Calculated properties

Bi2Se3 [P-3m1]
functional: r²SCAN+rVV10
main component Vzz of the EFG tensor at Bi: 0.78 ×10²¹ V/m²
η of the EFG at Bi: 0.00
Bi quadrupolar coupling constant CQ (absolute value): 7.97 MHz
highest zero-field quadrupole resonance frequency of the Bi nuclei: 1.33 MHz

CuPd14Si [Amm2]
functional: r²SCAN
main component Vzz of the EFG tensor at Cu: 2.17 ×10²¹ V/m²
η of the EFG at Cu: 0.02
Cu quadrupolar coupling constant CQ (absolute value): 11.5 MHz
highest zero-field quadrupole resonance frequency of the Cu nuclei: 5.77 MHz
main component Vzz of the EFG tensor at Si: -1.63 ×10²¹ V/m²
η of the EFG at Si: 0.52

AgSbH2F8 [P-1]
functional: r²SCAN+rVV10
main component Vzz of the EFG tensor at H: 3.89 ×10²¹ V/m²
η of the EFG at H: 0.01
H quadrupolar coupling constant CQ (absolute value): 0.269 MHz
highest zero-field quadrupole resonance frequency of the H nuclei: 0.202 MHz

ZrMnZnS4 [Imma]
functional: r²SCAN
main component Vzz of the EFG tensor at Zn: -2.73 ×10²¹ V/m²
η of the EFG at Zn: 0.79
Zn quadrupolar coupling constant CQ (absolute value): 8.05 MHz
highest zero-field quadrupole resonance frequency of the Zn nuclei: 2.20 MHz
main component Vzz of the EFG tensor at Mn: 2.33 ×10²¹ V/m²
η of the EFG at Mn: 0.24

Pd6Ba2SbP [R-3m]
functional: r²SCAN
main component Vzz of the EFG tensor at Ba: -1.13 ×10²¹ V/m²
η of the EFG at Ba: 0.00
Ba quadrupolar coupling constant CQ (absolute value): 6.46 MHz
highest zero-field quadrupole resonance frequency of the Ba nuclei: 3.23 MHz
main component Vzz of the EFG tensor at Sb: -6.78 ×10²¹ V/m²
η of the EFG at Sb: 0.00

CH5B9Br5Cs [P4/nmm]
functional: r²SCAN+rVV10
main component Vzz of the EFG tensor at Cs: -0.54 ×10²¹ V/m²
η of the EFG at Cs: 0.00
Cs quadrupolar coupling constant CQ (absolute value): 0.045 MHz
highest zero-field quadrupole resonance frequency of the Cs nuclei: 0.010 MHz
main component Vzz of the EFG tensor at C: -0.29 ×10²¹ V/m²
η of the EFG at C: 0.00

Bi2RhMg2 [I41/amd]
functional: r²SCAN+rVV10
main component Vzz of the EFG tensor at Bi: -23.7 ×10²¹ V/m²
η of the EFG at Bi: 0.04
Bi quadrupolar coupling constant CQ (absolute value): 242 MHz
highest zero-field quadrupole resonance frequency of the Bi nuclei: 40.3 MHz

C12H20CoN6O8S2 [C2/m]
functional: r²SCAN+rVV10
main component Vzz of the EFG tensor at Co: 11.8 ×10²¹ V/m²
η of the EFG at Co: 0.74
Co quadrupolar coupling constant CQ (absolute value): 120 MHz
highest zero-field quadrupole resonance frequency of the Co nuclei: 24.3 MHz
main component Vzz of the EFG tensor at S: 21.4 ×10²¹ V/m²
η of the EFG at S: 0.11

C15H16AlN3O [P-1]
functional: r²SCAN+rVV10
main component Vzz of the EFG tensor at Al: -6.61 ×10²¹ V/m²
η of the EFG at Al: 0.66
Al quadrupolar coupling constant CQ (absolute value): 23.4 MHz
highest zero-field quadrupole resonance frequency of the Al nuclei: 6.56 MHz
main component Vzz of the EFG tensor at O: 14.8 ×10²¹ V/m²
η of the EFG at O: 0.04

Ag2Mg2Sr [I4/mmm]
functional: r²SCAN
main component Vzz of the EFG tensor at Sr: 0.97 ×10²¹ V/m²
η of the EFG at Sr: 0.00
Sr quadrupolar coupling constant CQ (absolute value): 7.18 MHz
highest zero-field quadrupole resonance frequency of the Sr nuclei: 1.20 MHz

K3Mn4F12 [Im-3m]
functional: r²SCAN+U
main component Vzz of the EFG tensor at K: 0.50 ×10²¹ V/m²
η of the EFG at K: 0.00
K quadrupolar coupling constant CQ (absolute value): 0.736 MHz
highest zero-field quadrupole resonance frequency of the K nuclei: 0.368 MHz
main component Vzz of the EFG tensor at Mn: 0.94 ×10²¹ V/m²
η of the EFG at Mn: 0.00

CuCsPS4 [I4/mcm]
functional: r²SCAN+rVV10
main component Vzz of the EFG tensor at Cs: 8.00 ×10²¹ V/m²
η of the EFG at Cs: 0.00
Cs quadrupolar coupling constant CQ (absolute value): 0.663 MHz
highest zero-field quadrupole resonance frequency of the Cs nuclei: 0.142 MHz
main component Vzz of the EFG tensor at Cu: -2.61 ×10²¹ V/m²
η of the EFG at Cu: 0.29

BiFrO3 [R-3]
functional: r²SCAN
main component Vzz of the EFG tensor at O: 9.92 ×10²¹ V/m²
η of the EFG at O: 0.97
O quadrupolar coupling constant CQ (absolute value): 6.14 MHz
highest zero-field quadrupole resonance frequency of the O nuclei: 1.63 MHz

CaLa2Rh4Ga3 [P-4m2]
functional: r²SCAN
main component Vzz of the EFG tensor at Ca: 2.94 ×10²¹ V/m²
η of the EFG at Ca: 0.00
Ca quadrupolar coupling constant CQ (absolute value): 2.90 MHz
highest zero-field quadrupole resonance frequency of the Ca nuclei: 0.622 MHz
main component Vzz of the EFG tensor at La: -5.68 ×10²¹ V/m²
η of the EFG at La: 0.11

CdI2-type SnSe2
functional: r²SCAN+rVV10
main component Vzz of the EFG tensor at Sn: 0.112 ×10²¹ V/m²
η of the EFG at Sn: 0.00
main component Vzz of the EFG tensor at Se: -7.52 ×10²¹ V/m²
η of the EFG at Se: 0.00

GaZnAg4 [Pnma]
functional: r²SCAN
main component Vzz of the EFG tensor at Zn: 3.05 ×10²¹ V/m²
η of the EFG at Zn: 0.50
Zn quadrupolar coupling constant CQ (absolute value): 9.01 MHz
highest zero-field quadrupole resonance frequency of the Zn nuclei: 2.59 MHz
main component Vzz of the EFG tensor at Ga: 4.88 ×10²¹ V/m²
η of the EFG at Ga: 0.44